DFT results

Compound	Case	Theory	Remark	Result
clean (0001) facet of Ru	bis(cyclopentadienyl)ruthenium adsorbed on a full inhibitor layer of butanal (bound by butanal → C4H7O* + ½ H2; 3.8 per nm²), 1.57 nm² supercell	transition-state theory on optB88-vdW//r2SCAN+rVV10	not checked against measurements; with estimated vibrations	Arrhenius E_a for molecular desorption at 250 °C 0.71 eV; log10 of the rate constant for non-dissociative desorption in s⁻¹ at 150 °C 7.8; log10 of the rate constant for non-dissociative desorption in s⁻¹ at 250 °C 9.4; log10 of the rate constant for non-dissociative desorption in s⁻¹ at 350 °C 10.5
magnesium monoxide	gallium substituting for magnesium, chemical potentials referenced to the elemental phases	r2SCAN with HSE06 band edges	not checked against measurements	formation energy for E_F in the middle of the band gap 2.46 eV; preferred defect charge q with the electron chemical potential at mid-gap 1 e
aqueous conversion of [In(C3H4N2)2(H2O)4]³⁺ (octahedral, singlet, ligand bound by 2 ring N, protonated at ring N ×2) to [In(C3H4N2)2(H2O)5]³⁺ (pentagonal bipyramidal, singlet, ligand bound by 2 ring N, protonated at ring N ×2)	balanced by liquid water; ligand, in any protonation state: imidazole	ωB97M-V/SMD//B3LYP-D4 with no outer waters	not checked against measurements	change in standard Gibbs free energy at 25 °C 8.1 kJ mol⁻¹
amorphous 2:1:2 indium-gallium-zinc oxide	In atom (bonded to 5 O and 1 H; to 5 O without the defect; 2.00 Å from the defect) at interstitial H (charge -1; as H on metal; nearest metals In at 1.8 Å, In at 2.0 Å, In at 3.0 Å, Ga at 3.0 Å and Zn at 3.2 Å)	r2SCAN meta-GGA	such values missed their lab check, which had only other elements; a learned potential made the glass; usually not the lowest form at this charge	¹¹⁵In C_Q -177 MHz; asymmetry η_Q of the quadrupole coupling tensor 0.18
amorphous Si3N4 with 4.3 NH2 and 4.3 NH per nm², carrying the product of Mo(C6H6)2 → Mo(C6H6)* + C6H6	reaction Mo(C6H6)* + H2 → MoH(C6H6·H)*, 1.16 nm² cell	HSE06-D3(BJ)//r2SCAN+rVV10	not checked against measurements; its edge-sharing tetrahedra may be unusually reactive; its electronic state is in doubt; one patch of a glass that a learned potential made; the precursor's own reaction is doubtful; the slab has a lower form	ΔE, separated reactants → adsorbed products, annealed surface 0.02 eV
free pair of neutral nitrogen and magnesium atoms	lowest-energy state found, with respect to the isolated atoms	scalar-relativistic MP2	not checked against measurements	interatomic potential energy U(r) at r = 1.4 Å 4.244 eV; interatomic potential energy U(r) at r = 1.5 Å 2.275 eV; interatomic potential energy U(r) at r = 1.6 Å 1.093 eV; interatomic potential energy U(r) at r = 1.8 Å -0.127 eV; interatomic potential energy U(r) at r = 2 Å -0.500 eV
Al single atom + V_S(top) + V_S(bottom), same column, in free-standing 1H-NbS2 monolayer	saddle-point geometry for through-sheet diffusion	rev-vdW-DF2	-	out-of-plane distance from the center plane of the sheet 1.25 Å; Al Bader charge 0.96 e; Hirshfeld atomic spin moment, Al 0.00 μ_B; M_tot 0 μ_B; distance of closest approach between Al and S atoms 2.38 Å; distance of closest approach between Al and Nb atoms 2.73 Å
amorphous HfO2 with 6.7 OH per nm²	reaction O-H* + SiMe2(tBu)(NMe2) → O-SiMe2(tBu)* + HNMe2 (SiMe2(tBu)(NMe2) = (tert-butyl)(dimethylamino)dimethylsilane), 1.19 nm² cell, gas at 10 Pa	transition-state theory on optB88-vdW//r2SCAN+rVV10	r2SCAN+rVV10 missed its lab check on sticking probabilities; one patch of a glass that a learned potential made	common logarithm of the net per-site reaction rate in s⁻¹ at 150 °C, competition from other reactions ignored -6.4; common logarithm of the net per-site reaction rate in s⁻¹ at 250 °C, competition from other reactions ignored -6.0; common logarithm of the net per-site reaction rate in s⁻¹ at 350 °C, competition from other reactions ignored -5.7; common logarithm of the net per-site reaction rate in s⁻¹ at 450 °C, competition from other reactions ignored -5.5
amorphous MoO3 with 4.1 OH/nm² (model of the native oxide on Mo)	reaction O-H* + MoCp2H2 → O-MoH2(C5H5)* + CpH (MoCp2H2 = bis(cyclopentadienyl)dihydridomolybdenum), 1.46 nm² supercell	rev-vdW-DF2//r2SCAN+rVV10	not checked against measurements; one patch of a glass that a learned potential made	overall energy change of reaction from isolated reactants to isolated products -0.28 eV; ΔE, separated reactants → separated products, annealed surface -0.19 eV
monoclinic zirconium(IV) oxide	germanium–carbon complex (Ge_Zr–C_O), charge +2, on the O site with 3 Zr at 2.05 to 2.16 Å, atom: O with 1 C at 1.28 Å and 2 Zr at 2.21 to 2.46 Å, 1.3 Å from the defect	PBEsol ΔSCF on r2SCAN geometries	such values missed their lab check	O 1s binding energy shift with respect to the corresponding site in the pristine bulk 2.90 eV; O 1s binding energy minus its site-averaged value in the defect-free lattice 2.68 eV
non-crystalline SiO2 with 4.1 surface OH groups per square nanometer	reaction O-H* + MoCl5 → O-MoCl4* + HCl at a full inhibitor layer of phenylphosphonic acid (bound by PhPO3H2 + OH* → PC6H6O3* + H2O; 3.4 per nm²), less one molecule per cell,, 1.45 nm² supercell	HSE06-D3(BJ)//r2SCAN+rVV10	not checked against measurements; one patch of a glass that a learned potential made; the slab has a lower form	overall energy change of reaction from isolated reactants to isolated products -0.05 eV
acid dissociation [Mn(HO2)(H2O)5]²⁺ ⇌ [Mn(O2)(H2O)4]⁺ + H2O + H⁺ in water	ligand, in any protonation state: peroxide	r2SCAN-D4/SMD//B3LYP-D4 with no outer waters and a literature proton hydration energy	the same calculation in ωB97M-V/SMD missed its lab check; the method's mean absolute error on like measurements is 4.0 log units; spin-contaminated	pKa value at 25 °C -3.0
clean TiN(100)	reaction [C4H9S]* + RuO4 → [C4H9S]ORuO3* at a full inhibitor layer of butanethiol (bound by BuSH → C4H9S* + ½ H2; 5.6 per nm²), 1.78 nm² supercell	r2SCAN+rVV10	not checked against measurements; other bonds change too; the reference layer relaxed to a lower form	final-state energy with products adsorbed, relative to reactants at infinite separation -2.77 eV
rutile-type TiO2	(101) film at -1% biaxial strain, space group P21/c, the ideal rutile cell's axes	GGA-PBEsol	the same calculation in PBEsol on the r2SCAN+rVV10 structure missed its lab check	ion-clamped dielectric constant in the a direction 7.44; optical dielectric constant along the b axis 7.40; electronic (ion-clamped) permittivity along c 8.79
amorphous 4:1:1 indium-gallium-zinc oxide	hydroxyl's O at interstitial H (charge -1; with two electrons trapped on metals)	r2SCAN meta-GGA	such values missed their lab check; a learned potential made the glass; some sites may ionize in a larger cell; some sites aren't minima in HSE06; some sites include a lasting rearrangement of the glass; most sites are probably less stable than at charge +1	average absolute ¹⁷O quadrupole coupling constant C_Q for 16 sites 5.42 MHz; 16-site minimum of the magnitude of C_Q = eQV_zz/h for O-17 2.75 MHz; maximum magnitude of the ¹⁷O quadrupolar coupling constant C_Q over 16 sites 7.32 MHz; 1σ spread in the magnitude of C_Q(¹⁷O) across 16 sites 1.25 MHz; size of the quadrupole coupling C_Q of ¹⁷O (mean over the 3 sites where it's bonded to 2 In) 5.45 MHz; site-averaged magnitude of C_Q for ¹⁷O coordinated to 2 In and 1 Zn (3 sites) 4.09 MHz
an N vacancy near the interface of Al2O3 on GaN(0001)	1.5 Å into the GaN from interface 1, the Ga face, (0001), of GaN against Al2O3, at a site bonded to 4 Ga	TASK	one site in one model; a metastable level in HSE06; the defect moves or rebonds away from this site; includes a wider rearrangement of the stack; the same calculation in HSE06 missed its lab check	(+2/+1) charge transition level above the VBM of GaN 0.58 eV
vacant O site near the boundary between non-crystalline HfO2 and non-crystalline In2O3	depth in a-HfO2 = 1.0 Å, relative to interface 1	TASK	one site in one model; shallow levels aren't counted; a lower structure may be missing	stable charge state q for any E_F in the a-In2O3 gap 2 e
a-HfAl2O5	reaction Al-O + NH3 → Al-NH2 + H-O of one molecule with one Al-O bond, local geometry of one bond selected for a low transition state: length 1.8 Å, Al–O–Al angles involving it 120° and 131°, 4 O nearest neighbours at the attacked Al, 3 Al at the leaving O	transition-state theory on r2SCAN+rVV10	not checked against measurements; a learned potential made the glass; other bonds change too; includes the molecule's move from another atom, where it may react more easily; no tunnelling or back reaction	log₁₀ A (pre-exponential factor A in s⁻¹, with zero-point correction, 25 °C) 15.4; log₁₀ A (pre-exponential factor A in s⁻¹, with zero-point correction, 400 °C) 14.1; log₁₀ A (pre-exponential factor A in s⁻¹, with zero-point correction, 900 °C) 13.8
S interstitial inside the layer of free-standing monolayer 1T-PtS2	-	HSE06 hybrid DFT	the same atoms are lower as another defect; may be a broken-symmetry spin state; such sites, shapes and spins missed their lab check	N_↑ − N_↓ (q = +1) 1 μ_B
a 4-atom Co cluster on monolayer MoSe2	lowest form found, unreacted with the surface	GGA-PBEsol	the same calculation in r2SCAN+rVV10 missed its lab check; rests on an intact structure that is metastable against reacting with the surface	E_b/n relative to isolated adatoms (positive = attractive) 0.63 eV; E_(N−1) + E_1 − E_N (adsorbed clusters and isolated adatom) 1.28 eV; per-atom energy with the bulk metal as zero 2.26 eV; cohesive energy per atom of the adsorbed cluster, including its bonding to the surface, vs. free atoms (positive = bound) 3.56 eV; ΔE of fission into supported clusters of size 2 and 2 1.17 eV
•C≡C3 dangling-bond defect centered on a top-layer Si site near the SiO2/4H-SiC{0001} interface (model 4)	0.9 Å into the 4H-SiC from interface 1, the Si face, (0001), of 4H-SiC against SiO2, total charge +1, reaction: C-H + H on an anion → bare C + H2	HSE06 hybrid DFT	one path at one site in one model; the reactants have a lower arrangement; this method missed its lab check	activation barrier in the forward direction 2.03 eV; reaction energy (negative = exothermic) 1.07 eV
initially bare amorphous InGaZnO4 slab with 3.4 O/nm² removed and 2 Br added in place of each	reaction O(surface) + Br2(g) → 2 Br(surface) + 1/2 O2(g), 1.16 nm² surface cell	HSE06//r2SCAN+rVV10	not checked against measurements; a rebuilt layer, which a real surface needn't reach; one patch of a glass that a learned potential made	mean differential reaction energy over the range from zero to this coverage -0.87 eV
perovskite LaLuO3	(001) film at +2% biaxial strain, space group P21/m, pseudocubic axes a ≤ b	DFT-LDA	the same calculation in PBEsol on the r2SCAN+rVV10 structure missed its lab check	ion-clamped dielectric constant in the a direction 4.72; optical dielectric constant along the b axis 4.50; electronic (ion-clamped) permittivity along c 4.69
clean (111) facet of Cu	inhibitor layer of trimethoxy(propyl)silane (bound by Si(nPr)(OMe)3 → SiC6H15O3* + ½ H2), 1.48 nm² supercell	rev-vdW-DF2//r2SCAN+rVV10	r2SCAN+rVV10 missed its lab check on layers' densities and losses; the full layer is bonded otherwise than a lone molecule; the full layer is unfavourable at 200 °C and 100 Pa; this layer may not form	reaction energy per additional molecule on increasing the coverage from 1.3 to 2 nm⁻² 0.21 eV; reaction energy per additional molecule on increasing the coverage from 2 to 2.7 nm⁻² 1.71 eV